DFT results

## actinium iodide (AcI$_3$) (P6$_3$/m, No. 176)
r2SCAN+rVV10 results
E$_f$: -1.8 eV atom⁻¹

## Sr$_2$AcAlO$_5$ (I4/mcm, No. 140)
r²SCAN results
E$_f$: -3.3 eV atom⁻¹

## NaLi$_2$CrCl$_6$ (C2/c, No. 15)
r2SCAN+U results
E$_f$: -1.8 eV atom⁻¹

## AcSbOSe$_2$ (P4/nmm, No. 129)
r2SCAN+rVV10 results
E$_f$: -1.9 eV atom⁻¹

## Li$_2$CdIrF$_8$ (Cmmm, No. 65)
r²SCAN results
E$_f$: -2.4 eV atom⁻¹

## ordered Rb$_{1.5}$K$_{0.5}$CO$_3$ (P-3m1, No. 164)
r²SCAN results
E$_f$: -1.9 eV atom⁻¹

## Tl$_4$CaPu$_3$O$_{12}$ (Im-3m, No. 229)
r²SCAN results
E$_f$: -2.2 eV atom⁻¹

## C$_{10}$H$_{14}$B$_2$Cl$_4$N$_2$O$_4$Pt (P-1, No. 2)
r2SCAN+rVV10 results
E$_f$: -0.6 eV atom⁻¹